{"compound": "LiGaBr4", "space_group": "Cmmm", "method": "r2SCAN meta-GGA", "hole mass (harmonic mean over directions) [m_e]": 1.098}